Computed values

When the (110) surface of galena (PbS) in Fm-3m (6.4 Å film) is calculated with LDA (VWN) (remark: doubtful: it includes the strain energy of another functional's geometry), the E_surf is 0.75 J m-2.